First-principles data

BaAu2SiSeS3 in P1, No. 1
functional: r²SCAN+rVV10
electron DOS effective mass: 0.32 m₀
CB effective density of states at room temperature: 4.5e+18 cm^-3
spacing of the two lowest CBs: 1.82 eV
effective mass of holes: 0.47 m₀
valence band DOS mass: 0.58 m₀
valence band effective density of states N_v at room temperature: 1.1e+19 cm^-3

ZnGaCrO4 in Imma
functional: r²SCAN+U
electron DOS effective mass: 0.34 m₀
CB effective density of states at room temperature: 5e+18 cm^-3
CB1–CB2 separation within the CBM spin channel: 0.87 eV
effective mass of holes: 6.6 m₀
valence band DOS mass: 12 m₀
valence band effective density of states N_v at room temperature: 9.8e+20 cm^-3

YAg3Se3 in P-31m, No. 162
functional: DFT-r2SCAN
electron DOS effective mass: 0.16 m₀
CB effective density of states at room temperature: 1.6e+18 cm^-3
spacing of the two lowest CBs: 1.44 eV
effective mass of holes: 0.73 m₀
valence band DOS mass: 2.2 m₀
valence band effective density of states N_v at room temperature: 8.3e+19 cm^-3

Li3MnSbO6 in C2, No. 5
functional: r²SCAN+U
electron DOS effective mass: 7.6 m₀
CB effective density of states at room temperature: 5.2e+20 cm^-3
CB1–CB2 separation within the CBM spin channel: 0.13 eV
effective mass of holes: 5.9 m₀
valence band DOS mass: 14 m₀
valence band effective density of states N_v at room temperature: 1.3e+21 cm^-3

BaAl2GeO6 in C2/c, No. 15
functional: DFT-r2SCAN
electron DOS effective mass: 0.43 m₀
CB effective density of states at room temperature: 7.1e+18 cm^-3
spacing of the two lowest CBs: 1.97 eV
effective mass of holes: 2.5 m₀
valence band DOS mass: 2.3 m₀
valence band effective density of states N_v at room temperature: 8.6e+19 cm^-3

C5H2F2N2O3 in P2_1/c, No. 14
functional: r²SCAN+rVV10
electron DOS effective mass: 4.1 m₀
CB effective density of states at room temperature: 2e+20 cm^-3
spacing of the two lowest CBs: 0.00 eV
effective mass of holes: 4.7 m₀
valence band DOS mass: 4.0 m₀
valence band effective density of states N_v at room temperature: 2e+20 cm^-3

Tl2CeScTe4 in P2/m
functional: r²SCAN+rVV10
electron DOS effective mass: 1.7 m₀
CB effective density of states at room temperature: 5.5e+19 cm^-3
CB1–CB2 separation within the CBM spin channel: 0.09 eV
effective mass of holes: 1.8 m₀
valence band DOS mass: 0.93 m₀
valence band effective density of states N_v at room temperature: 2.3e+19 cm^-3

In2PaNbO8 in Cmmm
functional: DFT-r2SCAN
electron DOS effective mass: 2.6 m₀
CB effective density of states at room temperature: 1.1e+20 cm^-3
spacing of the two lowest CBs: 0.13 eV
effective mass of holes: 1.1 m₀
valence band DOS mass: 2.8 m₀
valence band effective density of states N_v at room temperature: 1.2e+20 cm^-3

MgZrV2O6 in P1, No. 1
functional: r²SCAN+U
electron DOS effective mass: 16 m₀
CB effective density of states at room temperature: 1.7e+21 cm^-3
CB1–CB2 separation within the CBM spin channel: 0.19 eV
effective mass of holes: 14 m₀
valence band DOS mass: 19 m₀
valence band effective density of states N_v at room temperature: 2e+21 cm^-3

tin diselenide in Fd-3m, No. 227
functional: r²SCAN+rVV10
electron DOS effective mass: 0.75 m₀
CB effective density of states at room temperature: 1.6e+19 cm^-3
spacing of the two lowest CBs: 0.00 eV
effective mass of holes: 0.66 m₀
valence band DOS mass: 5.1 m₀
valence band effective density of states N_v at room temperature: 2.9e+20 cm^-3

Ca2O(OH)2 in P-3m1
functional: r²SCAN+rVV10
electron DOS effective mass: 0.54 m₀
CB effective density of states at room temperature: 9.9e+18 cm^-3
spacing of the two lowest CBs: 2.40 eV
effective mass of holes: 3.0 m₀
valence band DOS mass: 5.5 m₀
valence band effective density of states N_v at room temperature: 3.3e+20 cm^-3

Ba3LaLuS6 in R-3c, No. 167
functional: r²SCAN+rVV10
electron DOS effective mass: 5.2 m₀
CB effective density of states at room temperature: 3e+20 cm^-3
spacing of the two lowest CBs: 0.23 eV
effective mass of holes: 2.7 m₀
valence band DOS mass: 4.8 m₀
valence band effective density of states N_v at room temperature: 2.6e+20 cm^-3

quicklime in P6_3/mmc, No. 194
functional: DFT-r2SCAN
electron DOS effective mass: 1.6 m₀
CB effective density of states at room temperature: 5.1e+19 cm^-3
spacing of the two lowest CBs: 0.00 eV
effective mass of holes: 1.2 m₀
valence band DOS mass: 1.6 m₀
valence band effective density of states N_v at room temperature: 5.1e+19 cm^-3

NaLi2RhCl6 in R3, No. 146
functional: DFT-r2SCAN
electron DOS effective mass: 13 m₀
CB effective density of states at room temperature: 1.2e+21 cm^-3
spacing of the two lowest CBs: 0.02 eV
effective mass of holes: 3.6 m₀
valence band DOS mass: 12 m₀
valence band effective density of states N_v at room temperature: 1.1e+21 cm^-3

Rb2Gd4Cu4S9 in C2/m, No. 12
functional: DFT-r2SCAN
electron DOS effective mass: 1.5 m₀
CB effective density of states at room temperature: 4.5e+19 cm^-3
CB1–CB2 separation within the CBM spin channel: 0.62 eV
effective mass of holes: 1.6 m₀
valence band DOS mass: 2.0 m₀
valence band effective density of states N_v at room temperature: 7e+19 cm^-3

BaSrZnP2 in Cmc21
functional: r²SCAN+rVV10
electron DOS effective mass: 0.49 m₀
CB effective density of states at room temperature: 8.7e+18 cm^-3
spacing of the two lowest CBs: 0.86 eV
effective mass of holes: 0.49 m₀
valence band DOS mass: 0.57 m₀
valence band effective density of states N_v at room temperature: 1.1e+19 cm^-3

Sr2CoReO6 in P2_1/c, No. 14
functional: r²SCAN+U
electron DOS effective mass: 6.0 m₀
CB effective density of states at room temperature: 3.7e+20 cm^-3
CB1–CB2 separation within the CBM spin channel: 0.00 eV
absolute energy difference between the majority- and minority-spin conduction band edges: 0.33 eV
effective mass of holes: 1.8 m₀
valence band DOS mass: 3.4 m₀

AcAlIrO6 in P312, No. 149
functional: DFT-r2SCAN
electron DOS effective mass: 6.3 m₀
CB effective density of states at room temperature: 3.9e+20 cm^-3
CB1–CB2 separation within the CBM spin channel: 0.18 eV
effective mass of holes: 20 m₀
valence band DOS mass: 14 m₀
valence band effective density of states N_v at room temperature: 1.3e+21 cm^-3

SrGa2Te2Se2 in Cccm, No. 66
functional: r²SCAN+rVV10
electron DOS effective mass: 0.34 m₀
CB effective density of states at room temperature: 4.9e+18 cm^-3
spacing of the two lowest CBs: 1.28 eV
effective mass of holes: 0.68 m₀
valence band DOS mass: 1.3 m₀
valence band effective density of states N_v at room temperature: 3.6e+19 cm^-3

Ra2DyCu2CoO7 in Pmmm, No. 47
functional: r²SCAN+U
electron DOS effective mass: 1.8 m₀
CB effective density of states at room temperature: 5.9e+19 cm^-3
CB1–CB2 separation within the CBM spin channel: 0.01 eV
effective mass of holes: 0.58 m₀
valence band DOS mass: 2.9 m₀
valence band effective density of states N_v at room temperature: 1.2e+20 cm^-3

RbSrVSe4 in P2_1/m, No. 11
functional: r²SCAN+rVV10
electron DOS effective mass: 2.1 m₀
CB effective density of states at room temperature: 7.7e+19 cm^-3
spacing of the two lowest CBs: 0.14 eV
effective mass of holes: 1.1 m₀
valence band DOS mass: 3.6 m₀
valence band effective density of states N_v at room temperature: 1.7e+20 cm^-3

calcium magnesium tungstate in C2/m, No. 12
functional: DFT-r2SCAN
electron DOS effective mass: 3.9 m₀
CB effective density of states at room temperature: 1.9e+20 cm^-3
spacing of the two lowest CBs: 0.17 eV
effective mass of holes: 2.2 m₀
valence band DOS mass: 3.3 m₀
valence band effective density of states N_v at room temperature: 1.5e+20 cm^-3

La5MgRe3O16 in P-1, No. 2
functional: DFT-r2SCAN
electron DOS effective mass: 15 m₀
CB effective density of states at room temperature: 1.5e+21 cm^-3
CB1–CB2 separation within the CBM spin channel: 0.00 eV
effective mass of holes: 24 m₀
valence band DOS mass: 8.7 m₀
valence band effective density of states N_v at room temperature: 6.4e+20 cm^-3

Na3AmBr6 in R3
functional: r²SCAN+rVV10
electron DOS effective mass: 12 m₀
CB effective density of states at room temperature: 1.1e+21 cm^-3
CB1–CB2 separation within the CBM spin channel: 3.55 eV
absolute energy difference between the majority- and minority-spin conduction band edges: 2.64 eV
effective mass of holes: 9.1 m₀
valence band DOS mass: 4.9 m₀